- MgZnO2 [Pmmn, no. 59]: rigid-ion Morse (force field) atomic volume 9.3 Å3/atom
- Ru2PtNiGe4 [Pm, no. 6]: DFT (PBEsol) near-Fermi-level density of states (DOS, window half-width ≈ 0.4 eV) 0.432 states/eV per atom
- Mg2CdHg2Te5 [I-4m2, no. 119], +3% (110) biaxial strain: DFT-LDA computed energy band gap 0.33 eV
- MoNbN [P3m1, no. 156]: MACE-MPA-0 (machine-learned potential) (remark: without LO-TO splitting) top zone-centre optical mode 495 cm^-1